Compound	Symmetry	System	Theory	Average distance d_avg from Ta to the 16 nearest atoms [angstrom]	Average distance d_avg from Nb to the 16 nearest atoms [angstrom]
TaNbCo3Ru	P2/c	superlattice, 2/2 stacking	DFT (PBEsol)	2.837	2.842